First-principles data

Task: estimate the LC-ωPBE result for a neutral rubidium-site vacancy in orthorhombic K1 Pt1 Rb1 Te2 [Imm2, orthorhombic] (calculated in a cell of 40 atoms).
Answer: largest spin moment on one atom 0.104 μB

Q: What does PET-OMAD-S (machine-learned potential) give for rhombohedral Ba1 H3 In3 Sn3 Sr2 [R3, rhombohedral]?
A: The formation energy is -0.45 eV per atom.

Task: estimate the PET-MAD-S 1.6 (machine-learned potential) result for tetragonal Ag1 Li1 Mo1 O4 [I-4, tetragonal].
Answer: volume 15.9 Å³ per atom

Task: estimate the HSE06 result for a neutral Sc-on-Fe antisite in Sc2Fe3Ir [R-3m] (24-atom cell).
Answer: density of states within about 0.4 eV of the Fermi level 0.347 states/eV per atom, spin polarisation near the Fermi level -11.13 %, net spin moment of the cell 23.54 μB and largest spin moment on one atom 3.061 μB

Q: What does TASK give for tetragonal Be2 Ca1 N2(100) [I4/mcm, tetragonal] (thickness t = 5.5 Å)?
A: The computed band gap is 3.22 eV.

Task: estimate the r2SCAN result for trigonal Al1 Cr1 Mn8 Ta2 [P3m1, trigonal] (remark: doubtful).
Answer: density of states within about 0.4 eV of the Fermi level 0.954 states/eV per atom, spin polarisation near the Fermi level -2.83 % and largest spin moment on one atom 2.843 μB

Task: estimate the HSE06 result for a neutral bromine-site vacancy (12-fold site) in layered antiperovskite Li7O2Br3 [I4/mmm, tetragonal] (24-atom host supercell, chemical potentials taken from the elemental phases).
Answer: formation energy 4.03 eV

Q: What does r²SCAN+SOC give for the (001) surface of ScPtAl [Pnma] (7.5 Å film)?
A: The work function is 3.64 eV.

Task: estimate the r²SCAN+SOC result for neutral hydrogen at an interstitial site in hexagonal Ge1 Nb1 Pd1 [P-62m, hexagonal] (calculated in a cell of 27 atoms).
Answer: density of states within about 0.4 eV of the Fermi level 0.634 states/eV per atom

Q: What does HSE06 give for the (001) surface of Li2GeF6 [P42/mnm] (8.8 Å film)?
A: The computed smallest direct gap is 8.759 eV.

Q: What does HSE12 give for rhombohedral Hg1 Pb2 Sr4(0001) [R-3m, rhombohedral] (thickness t = 9.2 Å) (remark: doubtful: it includes the strain energy of another functional's geometry)?
A: The surface energy is 0.36 J/m².

Q: What does PBEsol give for a neutral Fe-on-Nb antisite in a sheet of FeNb2S6 (27-atom cell)?
A: The work function is 5.59 eV.

Q: What does r2SCAN give for Sb substituting for Sn in SnC [R-3m] (1 in 14)?
A: The density of states within about 0.4 eV of the Fermi level is 0.189 states/eV per atom.

Task: estimate the PET-MAD-S 1.6 (machine-learned potential) result for triclinic Ca3 Ir1 Pd1 Sr2 [P-1, triclinic].
Answer: formation energy -0.35 eV per atom

Q: What does LDA give for orthorhombic Ag1 Pt1(010) [Pmmn, orthorhombic] (thickness t = 4.7 Å) (remark: doubtful: it includes the strain energy of another functional's geometry)?
A: The surface energy is 1.75 J/m².

Task: estimate the HLE16 result for the (100) surface of TlNbOF4 [C2] (9.3 Å film).
Answer: electron affinity 6.15 eV

Task: estimate the r2SCAN result for monoclinic Cl2 Hf1 Te2(110) [C2/m, monoclinic] (thickness t = 10.7 Å) (remark: doubtful).
Answer: density of states within about 0.2 eV of the Fermi level 0.290 states/eV per atom

Task: estimate the r²SCAN+SOC result for the (100) surface of TiNbSi4 [C2/m] (6.8 Å film) (remark: doubtful: it includes the strain energy of another functional's geometry).
Answer: surface energy 1.63 J/m²

Q: What does r²SCAN+rVV10 give for a chlorine atom occupying a sulfur lattice site in trigonal In6 S1 Se5 [P3m1, trigonal] (substitution level 1/4) (remark: doubtful: the moment doesn't fit the electron count, so bands are partly filled on this k-mesh)?
A: The net spin moment of the cell is 0.556 μB and the largest spin moment on one atom is 0.054 μB.

Task: estimate the r2SCAN result for monoclinic Ag7 Au1 La2 Li6 [Pm, monoclinic] (remark: doubtful: it includes the strain energy of another functional's geometry).
Answer: formation energy -0.26 eV per atom

Task: estimate the r2SCAN result for a zinc atom occupying an indium lattice site in orthorhombic In1 N2 Zr4 [Cmcm, orthorhombic] (substitution level 1/4).
Answer: lattice constant a 3.407 Å, lattice constant b 11.37 Å, lattice constant c 11.80 Å, mean distance from the doped site to its 6 nearest neighbours 2.795 Å and change in volume per atom -1.423 %

Task: estimate the r²SCAN50 result for a neutral Ge vacancy in NaGeCl3 [R3c] (30-atom cell) (remark: doubtful).
Answer: computed widest gap near the Fermi level 5.099 eV

Task: estimate the HISS result for Ti substituting for Ta in Ta2V3Rh [P63/mmc] (1 in 12).
Answer: density of states within about 0.4 eV of the Fermi level 0.600 states/eV per atom

Q: What does r²SCAN+D3(BJ)-ATM give for hexagonal Al1 La6 Te2 [P-62m, hexagonal]?
A: The formation energy is -0.89 eV per atom.